Calculated properties

At the PBEsol ΔSCF on r²SCAN+rVV10 geometries level, an F atom (bonded to W, and to Hf of the surface; one of 3 alike) of intact adsorbed WF6 on HfO2 (amorphous, 6.7 surface F per nm²) (surface concentration Γ = 0.84 nm⁻²) (remark: not checked against measurements; one small patch, and a learned potential made the glass; the surface is metastable, as it has a lower form; a bond of the surface opens) shows a F 1s binding energy shift relative to F bonded to W in gas-phase WF6 of -2.46 eV.